compound & space group & functional & result \\
\hline
Ga$_2$LiNaTe$_4$ & I-4 & r2SCAN+rVV10 & crystal density 4.46 g/cm^3; energy relative to competing phases 31 meV atom⁻¹; cohesive energy per atom 3.04 eV per atom \\
Na5Ca2LaN2 & Cm & vdW-DF-cx & average volume per atom 28.9 Å^3/atom \\